Computed values

formula & symmetry & case & functional & remark & result \\
\hline
a single B adatom on monolayer h-BN & - & - & transition-state theory on r²SCAN+rVV10 & this method missed its lab check on barriers & adatom hop rate per path along the easy diffusion direction at 25 °C 2e+08 s⁻¹; adatom hop rate per path along the easy diffusion direction at 100 °C 1.9e+09 s⁻¹; adatom hop rate per path along the easy diffusion direction at 250 °C 2.5e+10 s⁻¹; adatom hop rate per path along the easy diffusion direction at 400 °C 1.1e+11 s⁻¹ \\
reaction Ni(dmap)2* → Ni(CH3N(CH3)CH2C(CH3)O)(dmap)* + H* on Ni/Si-terminated NiSi(111) precovered with 3.9 I per nm² & - & 1.54 nm² cell, dmap: 1-dimethylamino-2-propoxide & harmonic transition-state theory on r²SCAN+rVV10//rev-vdW-DF2 & the same calculation in rev-vdW-DF2 missed its lab check on clean surfaces' barriers; the saddle has no imaginary mode on a rigid slab; any barrier to entering the layer is left out; may be too fast, as any rise to the separated fragments isn't counted & log10 of the reactive uptake coefficient at 300 °C, excluding site blocking by the layer 0.0 \\
aqueous cleavage of the Hf-N bond of Hf(NH2)3-NHHf(NH2)3 (a cluster model of a nitrogen-rich nitride of Hf) by HF2⁻ & - & 3 extra explicit H2O, [etchant] = 1 M, incoming ligand coordinates to the metal first & ωB97M-V/C-PCM//B3LYP-D4 & this method missed its lab check; the change with temperature is unreliable; the metal has fewer neighbors than in many solids, so may react far more easily than its film; the metal may hold too few waters; ωB97M-V's barriers on metals are below measured ones; forms with a further bridge, which can be much lower, were left out & log10 of the Eyring rate constant per bond (s⁻¹) at 80 °C and 1 M etchant 5.1 \\
the gas-phase abstraction SiH(CH3)3 + CH3 → Si(CH3)3 + CH4 & - & - & PBE0-D3(BJ)//ωB97X-D3(BJ) & - & ΔH of reaction at 298 K -51.4 kJ mol⁻¹ \\
OH-terminated α-cristobalite SiO2(101) with 4.9 single Si-OH groups per nm² & - & band of the symmetric Al-C stretch of CH3 bonded to Al (one mode per cell) at the reacting site after the step O-SiMe3* + AlMe3 → O-AlMe2* + SiMe4 (earlier: SiMe3(NMe2) binds at O-H and loses NMe2 as HNMe2), in-plane cell area of 1.6 nm² & rev-vdW-DF2 & such values missed their lab check in r2SCAN+rVV10; the product may have lower forms; less sure, as it couples to atoms that were held & harmonic normal-mode frequency 527 1/cm \\
vapor-phase conversion of CoCl2 into CoH(CH3)Cl2 via CH4 oxidative addition & - & - & ωB97M-V//ωB97X-D3(BJ) & this method missed its lab check on activation energies & H(TS) − H(separated reactants) at 298 K on the doublet (S = 1/2) surface 241.4 kJ mol⁻¹ \\
amorphous mixed oxide of indium, gallium and zinc in the atomic proportions 3:1:1 & - & O atom (bonded to 3 In and 1 Zn; 3.36 Å from the defect) at interstitial H (charge -1; as a hydroxyl; nearest metals Zn at 2.6 Å, In at 2.9 Å, In at 2.9 Å, Ga at 3.0 Å and In at 3.1 Å) & DFT (r2SCAN) & such values missed their lab check; a learned potential made the glass; it may ionize in a larger cell; metals trap two of the electrons, and in HSE06 such forms are almost never as stable as charge +1 & oxygen-17 quadrupolar coupling C_Q -1.94 MHz; asymmetry parameter η of the electric field gradient tensor 0.11 \\
a-In-Ga-O (cation ratio In:Ga = 2:1) & - & In atom (bonded to 6 O; 3.82 Å from the defect) at an O vacancy holding one H (charge +1; as H on metal; the missing O was bonded to 3 In and 1 Ga; nearest metals In at 2.2 Å, In at 2.2 Å, In at 2.2 Å, Ga at 2.3 Å and Ga at 4.0 Å) & LAK on r²SCAN geometries & such values missed their lab check, which had only other elements; a learned potential made the glass & ¹¹⁵In C_Q 169 MHz \\
orthorhombic (Pca2_1) Hf0.5Zr0.5O2(111) ferroelectric capacitor with Ru(0001) electrodes at zero bias & - & 6 cation planes thick, ordered alloy, hcp Ru strained to fit the film, abrupt single-domain model, polarization counted from cubic fluorite, with Mo in place of all the outermost cations and 1 O added for each outermost cation at its top interface, polarized away from the top interface & LDA on r²SCAN+rVV10 geometries & not checked against measurements & top-contact Schottky barrier for electrons minus that of the stoichiometric contact 0.62 eV \\
a-Ga-Zn-O (cation ratio Ga:Zn = 1:2) & - & Zn atom (bonded to 4 O; 3.96 Å from the defect) at an O vacancy (charge 0; the missing O was bonded to 1 Ga and 3 Zn; nearest metals Zn at 1.4 Å, Ga at 1.7 Å, Zn at 2.5 Å, Zn at 2.7 Å and Zn at 2.8 Å) & DFT (r2SCAN) & such values missed their lab check; a learned potential made the glass & ⁶⁷Zn C_Q 21.6 MHz; asymmetry parameter η of the electric field gradient tensor 0.68 \\
Mo3Si & Pm-3n, cubic & freestanding 0.59-nm-diameter nanowire oriented along the [111] direction, 16 atoms per unit cell, composition Mo12Si4, T = 300 K, transport along the wire axis & PBEsol on rescaled r²SCAN geometries & not checked against measurements; functionals differ widely on its moments; gapped, so only thermal carriers conduct and the value is very unsure & conductance in the ballistic limit 0.157 G₀; ballistic conductance per unit area 0.0445 ×10¹⁵ S/m²; (G_bal/A)/(G_bal/A)_bulk 0.0576; bulk-normalized conductivity (CRTA, same τ as bulk) 0.0037 \\
BiSbTe3 & P2/m, monoclinic & substitutional Nb on the Bi site (Nb_Bi), atomically ordered alloy & DD-RSH-CAM & - & distance between Nb and its nearest neighbor Te in the +2 charge state 2.77 Å; off-center displacement of Nb (charge state +2) 0.22 Å; distance between Nb and its nearest neighbor Te in the +1 charge state 2.80 Å; off-center displacement of Nb (charge state +1) 0.22 Å; distance between Nb and its nearest neighbor Te in the 0 charge state 2.84 Å; off-center displacement of Nb (charge state 0) 0.20 Å \\